Relaxed structures from a DFT study of these cases:
- a 2-atom Ru cluster on α-cristobalite SiO2(101) with 4.9 Cl per nm²
- a single Ru adatom on α-cristobalite SiO2(101) with 4.9 Cl per nm²
- a 3-atom Ru cluster on α-cristobalite SiO2(101) with 4.9 Cl per nm²
- a 4-atom Ru cluster on α-cristobalite SiO2(101) with 4.9 Cl per nm²
- a 5-atom Ru cluster on α-cristobalite SiO2(101) with 4.9 Cl per nm²
- a 6-atom Ru cluster on α-cristobalite SiO2(101) with 4.9 Cl per nm²

They can include metastable forms and reference structures, such as a clean host or a free molecule. Learned potentials proposed many of the starting structures, and made any amorphous part.

A slab (Cl8H8O56Ru4Si32, net moment 4 μB), relaxed in r2SCAN+rVV10 with the first 40 atoms held:
108
Lattice="12.8567 0 0 -2.0524 12.6918 0 0 0 27.2" pbc="T T F"
H 7.08 2.814 2
H 3.353 5.987 2
H -0.375 9.16 2
H 8.755 12.333 2
H 1.73 0.184 2.474
H 10.859 3.357 2.474
H 7.132 6.53 2.474
H 3.405 9.703 2.474
O 5.86 1.102 3.332
O 2.133 4.275 3.332
O 11.262 7.448 3.332
O 7.535 10.621 3.332
Si 6.589 2.542 3.355
Si 2.862 5.715 3.355
Si -0.866 8.888 3.355
Si 8.264 12.061 3.355
Si 2.254 0.294 3.843
O 9.267 0.518 3.774
Si 11.383 3.467 3.843
O 5.539 3.691 3.774
Si 7.656 6.64 3.843
O 1.812 6.864 3.774
Si 3.929 9.813 3.843
O 10.941 10.037 3.774
O 0 2.816 3.898
O 9.129 5.989 3.898
O 5.402 9.162 3.898
O 1.675 12.335 3.898
Si 5.232 0.017 4.345
O 2.383 1.84 4.29
Si 1.505 3.19 4.345
O 11.512 5.013 4.29
Si 10.634 6.363 4.345
O 7.785 8.186 4.29
Si 6.907 9.536 4.345
O 4.058 11.359 4.29
O 7.806 2.578 4.414
O 4.078 5.75 4.414
O 0.351 8.923 4.414
O 9.48 12.096 4.414
Si 9.104 1.718 4.843
Si 5.376 4.892 4.841
Si 1.651 8.063 4.847
Si 10.779 11.239 4.84
O 10.408 2.674 4.87
O 6.68 5.846 4.867
O 2.95 9.026 4.866
O -0.775 12.198 4.865
O 5.272 0.675 5.822
O 1.552 3.831 5.83
O 10.587 6.968 5.847
O 6.955 10.182 5.823
O 8.934 1.092 6.327
O 5.175 4.275 6.318
O 1.484 7.45 6.33
O 10.591 10.646 6.322
Si 4.843 0.4 7.347
Si 1.088 3.554 7.349
O 5.73 8.427 7.312
Si 6.479 9.856 7.328
O 0.406 2.085 7.366
Si 10.15 6.792 7.405
O 2.176 11.61 7.424
O 9.477 5.324 7.575
O -0.002 10.178 7.625
O 7.36 3.762 7.717
Si -1.51 10.746 7.746
O 11.121 0.617 7.783
Si 9.639 1.25 7.772
O 3.766 1.496 7.829
Si 5.887 4.422 7.761
O 0.022 4.668 7.814
O 3.635 6.916 7.809
Si 2.162 7.579 7.795
O 5.399 10.999 7.76
O 9.12 7.934 7.865
O 9.744 2.796 8.194
O 6.045 5.973 8.175
O 2.327 9.131 8.215
O -1.405 12.299 8.213
O 6.142 0.522 8.31
Si 12.617 0.935 8.282
O 11.507 6.855 8.287
Si 5.132 7.293 8.287
Si 1.437 10.468 8.285
O 2.351 3.616 8.355
Si 8.805 4.104 8.366
O 7.699 9.929 8.365
O 8.739 0.391 8.827
Si 3.624 2.753 8.842
O 4.958 3.652 8.832
Si -0.142 5.938 8.813
O 1.221 6.803 8.844
O 10.53 9.853 8.785
Si 5.295 12.252 8.757
Si 9.015 9.148 9.013
Cl -0.231 1.693 10.204
Cl 5.15 7.955 10.2
Cl 1.241 11.061 10.212
Cl 8.578 4.445 10.342
Cl 3.349 2.106 10.733
Cl -0.51 5.293 10.69
Cl 5.001 11.604 10.675
Cl 9.241 7.727 10.78
Ru 7.611 11.658 10.789
Ru 9.614 10.157 10.973
Ru 9.649 12.586 11.789
Ru 8.364 11.109 12.912

A slab (Cl8H8O56Ru4Si32, net moment 2 μB), relaxed in r2SCAN+rVV10 with the first 40 atoms held:
108
Lattice="12.8567 0 0 -2.0524 12.6918 0 0 0 27.2" pbc="T T F"
H 7.08 2.814 2
H 3.353 5.987 2
H -0.375 9.16 2
H 8.755 12.333 2
H 1.73 0.184 2.474
H 10.859 3.357 2.474
H 7.132 6.53 2.474
H 3.405 9.703 2.474
O 5.86 1.102 3.332
O 2.133 4.275 3.332
O 11.262 7.448 3.332
O 7.535 10.621 3.332
Si 6.589 2.542 3.355
Si 2.862 5.715 3.355
Si -0.866 8.888 3.355
Si 8.264 12.061 3.355
Si 2.254 0.294 3.843
O 9.267 0.518 3.774
Si 11.383 3.467 3.843
O 5.539 3.691 3.774
Si 7.656 6.64 3.843
O 1.812 6.864 3.774
Si 3.929 9.813 3.843
O 10.941 10.037 3.774
O 0 2.816 3.898
O 9.129 5.989 3.898
O 5.402 9.162 3.898
O 1.675 12.335 3.898
Si 5.232 0.017 4.345
O 2.383 1.84 4.29
Si 1.505 3.19 4.345
O 11.512 5.013 4.29
Si 10.634 6.363 4.345
O 7.785 8.186 4.29
Si 6.907 9.536 4.345
O 4.058 11.359 4.29
O 7.806 2.578 4.414
O 4.078 5.75 4.414
O 0.351 8.923 4.414
O 9.48 12.096 4.414
Si 9.102 1.718 4.839
Si 5.378 4.891 4.837
Si 1.65 8.066 4.848
Si 10.78 11.24 4.834
O 10.405 2.676 4.866
O 6.685 5.839 4.858
O 2.949 9.027 4.86
O -0.776 12.197 4.864
O 5.273 0.676 5.827
O 1.548 3.841 5.824
O 10.621 6.974 5.854
O 6.941 10.113 5.853
O 8.917 1.1 6.319
O 5.238 4.209 6.294
O 1.442 7.495 6.336
O 10.593 10.64 6.318
Si 1.007 3.64 7.325
Si 4.804 0.456 7.354
O 0.218 2.236 7.369
Si 10.207 6.843 7.407
Si 6.438 9.977 7.387
O 2.022 11.717 7.413
O 9.423 5.443 7.611
Si 5.876 4.583 7.731
O 0.011 4.835 7.733
O 3.672 7.017 7.663
O 5.646 8.635 7.661
O -0.088 10.197 7.75
Si -1.541 10.884 7.742
O 5.495 11.262 7.679
O 11.053 0.621 7.821
Si 9.594 1.308 7.768
O 3.776 1.634 7.793
Si 2.216 7.662 7.759
O 7.32 3.845 7.919
O 6.058 6.15 7.898
O 9.209 8.029 7.865
O 9.78 2.894 8.051
O -1.384 12.461 8.06
O 2.308 9.232 8.17
Si 12.546 1.026 8.285
Si 8.837 4.156 8.342
Si 1.39 10.539 8.315
O 6.044 0.561 8.383
O 2.242 3.659 8.37
O 11.502 6.934 8.363
O 7.741 10.139 8.363
Si 5.076 7.349 8.556
Si 3.572 2.869 8.796
O 4.834 3.898 8.807
Si -0.08 6.044 8.811
O 1.265 6.913 8.843
Si 9.03 9.31 8.825
Si 5.286 12.384 8.81
O 8.625 0.671 8.885
O 10.358 10.213 8.85
Cl 12.549 1.565 10.236
Cl 1.252 11.175 10.227
Cl 8.968 4.398 10.415
Cl 5.014 11.54 10.623
Cl -0.374 5.311 10.67
Ru 4.63 5.398 10.651
Cl 3.421 2.349 10.752
Ru 4.311 7.63 10.776
Cl 8.881 8.852 10.843
Ru 6.875 5.678 10.868
Ru 6.582 7.87 10.878
Cl 2.956 8.733 12.202

A slab (Cl8H8O56Ru4Si32), relaxed in r2SCAN+rVV10 with the first 40 atoms held:
108
Lattice="12.8567 0 0 -2.0524 12.6918 0 0 0 27.2" pbc="T T F"
H 7.08 2.814 2
H 3.353 5.987 2
H -0.375 9.16 2
H 8.755 12.333 2
H 1.73 0.184 2.474
H 10.859 3.357 2.474
H 7.132 6.53 2.474
H 3.405 9.703 2.474
O 5.86 1.102 3.332
O 2.133 4.275 3.332
O 11.262 7.448 3.332
O 7.535 10.621 3.332
Si 6.589 2.542 3.355
Si 2.862 5.715 3.355
Si -0.866 8.888 3.355
Si 8.264 12.061 3.355
Si 2.254 0.294 3.843
O 9.267 0.518 3.774
Si 11.383 3.467 3.843
O 5.539 3.691 3.774
Si 7.656 6.64 3.843
O 1.812 6.864 3.774
Si 3.929 9.813 3.843
O 10.941 10.037 3.774
O 0 2.816 3.898
O 9.129 5.989 3.898
O 5.402 9.162 3.898
O 1.675 12.335 3.898
Si 5.232 0.017 4.345
O 2.383 1.84 4.29
Si 1.505 3.19 4.345
O 11.512 5.013 4.29
Si 10.634 6.363 4.345
O 7.785 8.186 4.29
Si 6.907 9.536 4.345
O 4.058 11.359 4.29
O 7.806 2.578 4.414
O 4.078 5.75 4.414
O 0.351 8.923 4.414
O 9.48 12.096 4.414
Si 9.103 1.718 4.845
Si 5.375 4.892 4.839
Si 10.778 11.239 4.84
O 10.407 2.675 4.866
O 6.679 5.846 4.867
Si 1.653 8.063 4.851
O 2.952 9.025 4.863
O -0.775 12.193 4.866
O 5.241 0.639 5.84
O 1.531 3.821 5.833
O 10.638 6.991 5.832
O 6.962 10.184 5.829
O 8.905 1.118 6.328
O 5.158 4.281 6.314
O 1.508 7.452 6.336
O 10.577 10.626 6.316
Si 1.025 3.556 7.342
Si 10.145 6.735 7.345
O 5.712 8.462 7.293
Si 6.445 9.905 7.33
Si 4.753 0.396 7.359
O 0.313 2.109 7.378
O 9.435 5.288 7.419
O 1.956 11.655 7.426
O 11.04 0.614 7.802
Si 9.562 1.266 7.798
O 3.725 1.558 7.802
O 7.306 3.762 7.756
Si 5.839 4.435 7.77
O -0.057 4.68 7.763
Si 2.123 7.61 7.832
O 9.099 7.881 7.783
O -0.157 10.119 7.808
Si -1.626 10.79 7.782
O 5.389 11.041 7.773
O 3.615 6.985 7.908
O 6.023 5.997 8.149
O 9.699 2.819 8.221
O 2.258 9.185 8.174
O -1.463 12.344 8.182
Si 12.529 0.969 8.316
Si 8.774 4.133 8.325
O 11.417 6.834 8.332
Si 5.136 7.327 8.277
Si 1.323 10.48 8.328
O 6.02 0.451 8.356
O 2.271 3.637 8.364
O 7.662 9.938 8.392
O 8.616 0.482 8.839
Si 3.558 2.79 8.843
O 4.883 3.708 8.838
Si -0.197 5.921 8.792
O 1.155 6.77 8.797
Si 8.967 9.098 8.843
O 10.267 10.044 8.827
Si 5.235 12.262 8.826
Cl 12.479 1.566 10.246
Cl 8.609 4.734 10.248
Cl 5.443 8.054 10.186
Cl 1.222 11.177 10.261
Cl -0.701 5.138 10.617
Cl 3.292 2.121 10.726
Cl 8.802 8.416 10.731
Cl 4.923 11.573 10.694
Ru 1.337 8.871 11.428
Ru 3.378 7.978 11.54
Ru 0.479 6.879 12.181
Ru 2.534 6.061 12.342

A slab (Cl8H8O56Ru4Si32, net moment 6 μB), relaxed in r2SCAN+rVV10 with the first 40 atoms held:
108
Lattice="12.8567 0 0 -2.0524 12.6918 0 0 0 27.2" pbc="T T F"
H 7.08 2.814 2
H 3.353 5.987 2
H -0.375 9.16 2
H 8.755 12.333 2
H 1.73 0.184 2.474
H 10.859 3.357 2.474
H 7.132 6.53 2.474
H 3.405 9.703 2.474
O 5.86 1.102 3.332
O 2.133 4.275 3.332
O 11.262 7.448 3.332
O 7.535 10.621 3.332
Si 6.589 2.542 3.355
Si 2.862 5.715 3.355
Si -0.866 8.888 3.355
Si 8.264 12.061 3.355
Si 2.254 0.294 3.843
O 9.267 0.518 3.774
Si 11.383 3.467 3.843
O 5.539 3.691 3.774
Si 7.656 6.64 3.843
O 1.812 6.864 3.774
Si 3.929 9.813 3.843
O 10.941 10.037 3.774
O 0 2.816 3.898
O 9.129 5.989 3.898
O 5.402 9.162 3.898
O 1.675 12.335 3.898
Si 5.232 0.017 4.345
O 2.383 1.84 4.29
Si 1.505 3.19 4.345
O 11.512 5.013 4.29
Si 10.634 6.363 4.345
O 7.785 8.186 4.29
Si 6.907 9.536 4.345
O 4.058 11.359 4.29
O 7.806 2.578 4.414
O 4.078 5.75 4.414
O 0.351 8.923 4.414
O 9.48 12.096 4.414
Si 9.102 1.721 4.832
Si 5.378 4.892 4.836
Si 1.647 8.065 4.849
Si 10.779 11.241 4.838
O 10.411 2.667 4.865
O 6.674 5.855 4.863
O 2.951 9.021 4.865
O -0.775 12.199 4.864
O 5.306 0.663 5.827
O 1.577 3.822 5.835
O 6.968 10.2 5.81
O 10.575 6.916 5.872
O 8.905 1.082 6.304
O 5.213 4.259 6.311
O 1.442 7.49 6.343
O 10.614 10.641 6.322
Si 6.542 9.977 7.343
Si 4.899 0.42 7.363
Si 1.14 3.606 7.371
O 5.777 8.569 7.444
O 0.425 2.169 7.471
Si 10.259 6.724 7.461
O 2.154 11.667 7.461
O 11.16 0.593 7.623
Si 9.693 1.271 7.691
O 7.495 3.976 7.676
Si 5.998 4.516 7.704
O 3.651 7.026 7.684
O -0.022 10.199 7.704
Si -1.51 10.821 7.75
O 3.84 1.556 7.816
O 0.121 4.76 7.818
O 9.721 5.257 7.796
Si 2.17 7.647 7.782
O 5.522 11.154 7.766
O 9.232 7.89 7.948
O 9.849 2.799 8.149
O 6.011 6.075 8.062
O 2.327 9.194 8.216
O -1.355 12.38 8.155
O 6.179 0.554 8.349
Si 12.592 0.968 8.277
O 11.646 6.978 8.269
Si 5.109 7.373 8.278
O 7.841 10.062 8.287
Si 1.431 10.52 8.325
O 2.436 3.675 8.357
Si 8.831 4.151 8.662
Si 3.726 2.828 8.79
O 5.091 3.705 8.812
Si -0.057 6.011 8.83
O 10.446 10.068 8.838
Si 5.376 12.344 8.841
O 8.817 0.511 8.86
O 1.32 6.851 8.894
Si 9.083 9.206 8.873
Cl 8.187 5.92 10.126
Cl 12.335 1.483 10.226
Ru 8.949 2.48 10.229
Cl 4.977 7.854 10.237
Cl 1.271 11.111 10.254
Cl 3.635 2.215 10.745
Ru 6.349 2.785 10.701
Cl -0.511 5.337 10.678
Cl 5.075 11.575 10.679
Cl 8.732 8.952 10.846
Ru 8.269 4.199 11.763
Ru 7.701 2.068 12.388

A slab (Cl8H8O56Ru4Si32, net moment 4 μB), relaxed in r2SCAN+rVV10 with the first 40 atoms held:
108
Lattice="12.8567 0 0 -2.0524 12.6918 0 0 0 27.2" pbc="T T F"
H 7.08 2.814 2
H 3.353 5.987 2
H -0.375 9.16 2
H 8.755 12.333 2
H 1.73 0.184 2.474
H 10.859 3.357 2.474
H 7.132 6.53 2.474
H 3.405 9.703 2.474
O 5.86 1.102 3.332
O 2.133 4.275 3.332
O 11.262 7.448 3.332
O 7.535 10.621 3.332
Si 6.589 2.542 3.355
Si 2.862 5.715 3.355
Si -0.866 8.888 3.355
Si 8.264 12.061 3.355
Si 2.254 0.294 3.843
O 9.267 0.518 3.774
Si 11.383 3.467 3.843
O 5.539 3.691 3.774
Si 7.656 6.64 3.843
O 1.812 6.864 3.774
Si 3.929 9.813 3.843
O 10.941 10.037 3.774
O 0 2.816 3.898
O 9.129 5.989 3.898
O 5.402 9.162 3.898
O 1.675 12.335 3.898
Si 5.232 0.017 4.345
O 2.383 1.84 4.29
Si 1.505 3.19 4.345
O 11.512 5.013 4.29
Si 10.634 6.363 4.345
O 7.785 8.186 4.29
Si 6.907 9.536 4.345
O 4.058 11.359 4.29
O 7.806 2.578 4.414
O 4.078 5.75 4.414
O 0.351 8.923 4.414
O 9.48 12.096 4.414
Si 5.377 4.894 4.846
Si 1.653 8.069 4.842
Si 10.779 11.239 4.838
Si 9.102 1.713 4.855
O 10.405 2.672 4.868
O 6.679 5.851 4.867
O 2.951 9.03 4.866
O -0.778 12.2 4.862
O 5.241 0.688 5.809
O 1.575 3.818 5.831
O 10.599 6.981 5.848
O 6.923 10.178 5.815
O 8.928 1.1 6.35
O 5.192 4.317 6.344
O 1.509 7.471 6.334
O 10.604 10.623 6.309
Si 4.935 0.408 7.358
O 0.457 2.055 7.389
Si 1.139 3.514 7.352
Si 10.255 6.75 7.418
Si 6.713 9.931 7.39
O 0.094 10.276 7.47
O 2.359 11.592 7.533
O 9.598 5.278 7.561
O 6.085 8.457 7.606
O 11.137 0.614 7.732
O 7.404 3.818 7.702
O 3.773 7.09 7.685
Si -1.439 10.746 7.697
Si 9.652 1.236 7.795
Si 5.914 4.432 7.787
O 0.071 4.62 7.818
Si 2.236 7.602 7.772
O 3.831 1.445 7.9
O 5.569 10.982 7.882
O 9.215 7.839 8
O 8.151 10.162 8.093
O 6.32 0.6 8.171
O 9.749 2.777 8.237
O 11.647 6.831 8.247
O -1.403 12.286 8.191
Si 12.62 0.922 8.295
O 2.423 3.596 8.33
O 6.043 5.963 8.289
Si 5.222 7.338 8.35
O 2.308 9.126 8.288
Si 1.464 10.491 8.286
Si 8.853 4.11 8.364
O 5.019 3.612 8.847
Si -0.018 5.902 8.798
O 1.385 6.707 8.805
O 10.742 9.811 8.795
Si 5.356 12.282 8.795
O 8.812 0.387 8.915
Si 3.672 2.731 8.867
Si 9.299 9.091 9.083
Cl 12.497 1.516 10.227
Ru 8.114 10.723 10.175
Cl 1.056 11.048 10.191
Cl 8.607 4.543 10.323
Cl 4.93 7.887 10.317
Cl 4.504 11.757 10.597
Cl -0.355 5.271 10.685
Cl 3.349 2.143 10.768
Cl 10.006 7.703 10.792
Ru 6.166 10.088 11.408
Ru 8.647 9.312 12
Ru 7.64 11.215 12.719

A slab (Cl8H8O56Ru4Si32, net moment 2 μB), relaxed in r2SCAN+rVV10 with the first 40 atoms held:
108
Lattice="12.8567 0 0 -2.0524 12.6918 0 0 0 27.2" pbc="T T F"
H 7.08 2.814 2
H 3.353 5.987 2
H -0.375 9.16 2
H 8.755 12.333 2
H 1.73 0.184 2.474
H 10.859 3.357 2.474
H 7.132 6.53 2.474
H 3.405 9.703 2.474
O 5.86 1.102 3.332
O 2.133 4.275 3.332
O 11.262 7.448 3.332
O 7.535 10.621 3.332
Si 6.589 2.542 3.355
Si 2.862 5.715 3.355
Si -0.866 8.888 3.355
Si 8.264 12.061 3.355
Si 2.254 0.294 3.843
O 9.267 0.518 3.774
Si 11.383 3.467 3.843
O 5.539 3.691 3.774
Si 7.656 6.64 3.843
O 1.812 6.864 3.774
Si 3.929 9.813 3.843
O 10.941 10.037 3.774
O 0 2.816 3.898
O 9.129 5.989 3.898
O 5.402 9.162 3.898
O 1.675 12.335 3.898
Si 5.232 0.017 4.345
O 2.383 1.84 4.29
Si 1.505 3.19 4.345
O 11.512 5.013 4.29
Si 10.634 6.363 4.345
O 7.785 8.186 4.29
Si 6.907 9.536 4.345
O 4.058 11.359 4.29
O 7.806 2.578 4.414
O 4.078 5.75 4.414
O 0.351 8.923 4.414
O 9.48 12.096 4.414
Si 9.103 1.718 4.839
Si 5.378 4.893 4.835
Si 1.652 8.065 4.85
Si 10.78 11.24 4.835
O 10.405 2.677 4.867
O 6.686 5.839 4.859
O 2.948 9.029 4.859
O -0.776 12.197 4.865
O 5.269 0.677 5.829
O 1.545 3.84 5.824
O 10.624 6.981 5.851
O 6.938 10.113 5.851
O 8.917 1.102 6.32
O 5.228 4.213 6.291
O 1.458 7.488 6.337
O 10.593 10.636 6.317
Si 1.014 3.616 7.325
Si 4.806 0.429 7.354
O 0.243 2.201 7.358
Si 10.209 6.82 7.401
Si 6.439 9.953 7.383
O 2.042 11.679 7.389
O 9.438 5.408 7.573
O 5.663 8.601 7.647
Si 5.875 4.555 7.728
O 3.688 6.995 7.679
O -0.084 10.178 7.743
Si -1.54 10.858 7.745
O 5.484 11.225 7.69
O 11.059 0.606 7.813
Si 9.597 1.289 7.771
O 3.765 1.585 7.822
O 0.003 4.793 7.75
Si 2.23 7.637 7.765
O 7.327 3.818 7.887
O 6.072 6.115 7.947
O 9.197 7.986 7.881
O 9.782 2.87 8.082
O -1.389 12.43 8.085
O 2.306 9.205 8.194
Si 12.552 1.007 8.283
Si 8.837 4.139 8.323
O 7.75 10.124 8.348
Si 1.396 10.52 8.307
O 6.047 0.535 8.383
O 2.255 3.641 8.361
O 11.504 6.907 8.358
Si 5.093 7.337 8.587
Si 3.576 2.844 8.801
O 4.852 3.849 8.802
Si -0.08 6.016 8.812
O 1.271 6.874 8.834
Si 9.024 9.281 8.822
O 10.366 10.164 8.846
Si 5.286 12.357 8.812
O 8.631 0.635 8.88
Cl 12.543 1.571 10.227
Cl 1.254 11.197 10.205
Cl 8.927 4.444 10.391
Cl 5.019 11.526 10.633
Cl -0.38 5.308 10.681
Ru 4.565 5.42 10.675
Cl 3.408 2.367 10.77
Ru 6.813 5.715 10.805
Ru 4.228 7.649 10.791
Ru 6.503 7.913 10.8
Cl 8.836 8.84 10.841
Cl 2.863 8.745 12.211

A slab (Cl8H8O56Ru4Si32), relaxed in PBEsol with the first 40 atoms held:
108
Lattice="12.8567 0 0 -2.0524 12.6918 0 0 0 27.2" pbc="T T F"
H 7.08 2.814 2
H 3.353 5.987 2
H -0.375 9.16 2
H 8.755 12.333 2
H 1.73 0.184 2.474
H 10.859 3.357 2.474
H 7.132 6.53 2.474
H 3.405 9.703 2.474
O 5.86 1.102 3.332
O 2.133 4.275 3.332
O 11.262 7.448 3.332
O 7.535 10.621 3.332
Si 6.589 2.542 3.355
Si 2.862 5.715 3.355
Si -0.866 8.888 3.355
Si 8.264 12.061 3.355
Si 2.254 0.294 3.843
O 9.267 0.518 3.774
Si 11.383 3.467 3.843
O 5.539 3.691 3.774
Si 7.656 6.64 3.843
O 1.812 6.864 3.774
Si 3.929 9.813 3.843
O 10.941 10.037 3.774
O 0 2.816 3.898
O 9.129 5.989 3.898
O 5.402 9.162 3.898
O 1.675 12.335 3.898
Si 5.232 0.017 4.345
O 2.383 1.84 4.29
Si 1.505 3.19 4.345
O 11.512 5.013 4.29
Si 10.634 6.363 4.345
O 7.785 8.186 4.29
Si 6.907 9.536 4.345
O 4.058 11.359 4.29
O 7.806 2.578 4.414
O 4.078 5.75 4.414
O 0.351 8.923 4.414
O 9.48 12.096 4.414
Si 9.107 1.717 4.857
O 10.413 2.677 4.883
Si 5.378 4.892 4.854
O 6.687 5.848 4.883
Si 1.657 8.061 4.86
O 2.956 9.029 4.879
Si 10.781 11.238 4.853
O -0.767 12.195 4.883
O 1.515 3.822 5.847
O 10.639 6.986 5.843
O 6.958 10.183 5.839
O 5.236 0.607 5.859
O 8.908 1.12 6.349
O 5.168 4.301 6.347
O 1.514 7.434 6.346
O 10.581 10.64 6.344
O 5.699 8.472 7.329
Si 4.755 0.412 7.395
O 0.322 2.096 7.406
Si 1.019 3.555 7.369
O 9.42 5.294 7.449
Si 10.138 6.74 7.362
Si 6.439 9.918 7.351
O 1.931 11.691 7.554
O 11.045 0.605 7.84
Si 9.568 1.273 7.827
O 3.737 1.608 7.785
O 7.301 3.758 7.822
Si 5.839 4.459 7.818
O -0.084 4.66 7.822
Si 2.134 7.607 7.846
O 9.089 7.896 7.79
Si -1.627 10.797 7.823
O 5.382 11.065 7.79
O 3.622 6.964 7.948
O -0.16 10.105 7.857
O 6.047 6.019 8.218
O 2.284 9.192 8.161
O 9.717 2.829 8.257
Si 5.136 7.345 8.34
O -1.449 12.347 8.255
O 6.031 0.494 8.389
Si 12.531 0.975 8.373
O 2.264 3.664 8.399
Si 8.777 4.139 8.381
O 11.409 6.848 8.361
O 7.656 9.962 8.421
Si 1.32 10.462 8.403
Si -0.203 5.93 8.828
O 1.16 6.771 8.819
O 8.628 0.496 8.887
Si 3.557 2.806 8.869
O 4.873 3.747 8.897
Si 8.956 9.102 8.872
O 10.263 10.05 8.874
Si 5.237 12.28 8.863
Cl 5.438 8.113 10.247
Cl 12.472 1.6 10.296
Cl 8.656 4.727 10.313
Cl 1.228 10.959 10.408
Cl 3.286 2.074 10.731
Cl -0.702 5.238 10.712
Cl 4.914 11.597 10.733
Cl 8.775 8.409 10.757
Ru 1.485 8.68 11.369
Ru 3.511 7.857 11.641
Ru 0.64 6.719 12.144
Ru 2.673 5.972 12.466

A slab (Cl8H8O56Ru4Si32), relaxed in rev-vdW-DF2 with the first 40 atoms held:
108
Lattice="12.8567 0 0 -2.0524 12.6918 0 0 0 27.2" pbc="T T F"
H 7.08 2.814 2
H 3.353 5.987 2
H -0.375 9.16 2
H 8.755 12.333 2
H 1.73 0.184 2.474
H 10.859 3.357 2.474
H 7.132 6.53 2.474
H 3.405 9.703 2.474
O 5.86 1.102 3.332
O 2.133 4.275 3.332
O 11.262 7.448 3.332
O 7.535 10.621 3.332
Si 6.589 2.542 3.355
Si 2.862 5.715 3.355
Si -0.866 8.888 3.355
Si 8.264 12.061 3.355
Si 2.254 0.294 3.843
O 9.267 0.518 3.774
Si 11.383 3.467 3.843
O 5.539 3.691 3.774
Si 7.656 6.64 3.843
O 1.812 6.864 3.774
Si 3.929 9.813 3.843
O 10.941 10.037 3.774
O 0 2.816 3.898
O 9.129 5.989 3.898
O 5.402 9.162 3.898
O 1.675 12.335 3.898
Si 5.232 0.017 4.345
O 2.383 1.84 4.29
Si 1.505 3.19 4.345
O 11.512 5.013 4.29
Si 10.634 6.363 4.345
O 7.785 8.186 4.29
Si 6.907 9.536 4.345
O 4.058 11.359 4.29
O 7.806 2.578 4.414
O 4.078 5.75 4.414
O 0.351 8.923 4.414
O 9.48 12.096 4.414
Si 9.105 1.715 4.863
O 10.415 2.676 4.893
Si 5.376 4.888 4.859
O 6.688 5.847 4.893
Si 1.654 8.058 4.869
O 2.959 9.027 4.89
Si 10.779 11.235 4.858
O -0.766 12.194 4.892
O 1.529 3.829 5.846
O 10.637 6.999 5.843
O 6.959 10.191 5.841
O 5.244 0.638 5.853
O 5.15 4.275 6.343
O 10.567 10.615 6.341
O 8.897 1.102 6.351
O 1.5 7.426 6.357
O 5.694 8.462 7.318
Si 4.744 0.41 7.381
O 0.31 2.099 7.398
Si 1.012 3.561 7.362
O 9.419 5.287 7.437
Si 10.127 6.744 7.361
Si 6.429 9.917 7.351
O 1.944 11.663 7.477
O 11.048 0.572 7.827
Si 9.571 1.252 7.826
O 3.7 1.583 7.796
O 7.307 3.723 7.792
Si 5.841 4.427 7.808
O -0.095 4.678 7.784
O 9.066 7.893 7.794
O -0.152 10.075 7.832
Si -1.619 10.775 7.814
O 5.359 11.057 7.791
O 3.618 6.933 7.949
Si 2.128 7.587 7.859
O 9.735 2.815 8.246
O 6.058 5.995 8.193
O 2.293 9.172 8.194
O -1.426 12.334 8.222
Si 5.14 7.32 8.323
O 6.008 0.49 8.398
Si 12.538 0.954 8.355
O 2.25 3.666 8.41
Si 8.779 4.119 8.363
O 11.395 6.857 8.37
O 7.643 9.965 8.434
Si 1.331 10.459 8.368
Si -0.22 5.922 8.827
O 1.148 6.767 8.847
O 8.62 0.487 8.891
Si 3.541 2.794 8.878
O 4.875 3.718 8.895
Si 8.948 9.103 8.882
O 10.266 10.044 8.878
Si 5.22 12.276 8.869
Cl 5.434 8.071 10.242
Cl 12.472 1.553 10.295
Cl 8.615 4.708 10.302
Cl 1.228 11.055 10.35
Cl -0.719 5.157 10.678
Cl 4.902 11.585 10.746
Cl 3.273 2.074 10.753
Cl 8.784 8.404 10.776
Ru 1.416 8.756 11.496
Ru 3.446 7.882 11.684
Ru 0.55 6.794 12.288
Ru 2.591 5.991 12.529
